Simulation summary

[MS2] In3AlSbAs3 (Pmm2) (remark: doubtful: it includes the strain energy of another functional's geometry): formation energy = -0.24 eV per atom
[HSE06@PBE] ordered In0.25Ga0.75Se0.75S0.25 (P3m1, trigonal): calculated smallest direct gap = 1.506 eV